Calculations on an ordered monolayer of the phosphonic acid C8H19O3P (R-PO(OH)2 → RPO3* + H2, R = octyl) on bare (111)-oriented aluminum surface (surface density 4.84 molecules per nm², 1 in each cell) with rev-vdW-DF2 (remark: this kind of calculation missed its lab check; such changes were mostly too negative; a thicker slab binds a little more weakly; the molecules pull a cation off the surface, and may etch it) yield an overlayer-induced change in work function ΔW of -1.81 eV.